DFT results

* LuPdGe (space group Imm2), r2SCAN structure, axes a < c < b: LAK + Boltzmann transport with a constant mean free path (remark: the same calculation in r2SCAN missed its lab check; so anisotropic that a polycrystal's value can lie far from the mean) single-band carrier concentration at 295 K from the absolute value of the mean R_H 1.45 ×10²² cm⁻³, μ_Hall/ℓ (T = 295 K, MFP ℓ in nm) 1.64 cm² V⁻¹ s⁻¹